Calculations on a Zn atom (bonded to 4 O at 1.89 to 2.09 Å) in melt-quenched amorphous InGaZnO4 (quench rate 270 K/ps) (quenched sample no. 3, free of defects) with HSE06 on r²SCAN geometries (remark: such values missed their lab check; a learned potential made the glass) yield a C_Q (e²qQ/h) of ⁶⁷Zn of 21.9 MHz.